Calculations on the gas-phase dissociative electron attachment e⁻ + SiMe3(tBu) → SiMe3⁻ + tBu with PBE0-D3(BJ)//ωB97X-D3(BJ) (remark: not checked against measurements) yield a thermochemical threshold E_th(0 K) of 2.56 eV.

Calculations on the gas-phase dissociative electron attachment e⁻ + MeN=CH2 → CH2NCH2 + H⁻ (parent molecule: N-methylmethanimine) with B2GP-PLYP-D3(BJ)//ωB97X-D3(BJ) (remark: not checked against measurements) yield a thermochemical threshold E_th(0 K) of 3.19 eV.

Calculations on dissociative ionization of gaseous C3F6 into CF3CCF2 + F⁺ + 2 e⁻ by electron impact (parent molecule: hexafluoropropene) with ωB97M-V//ωB97X-D3(BJ) yield a thermochemical threshold E_th(0 K) of 22.60 eV.

With r2SCAN-D4//ωB97X-D3(BJ), we obtain for the gas-phase dissociative ionization e⁻ + NbFCl3 → NbCl3⁺ + F + 2 e⁻ (remark: not checked against measurements) a thermochemical threshold E_th(0 K) of 13.56 eV.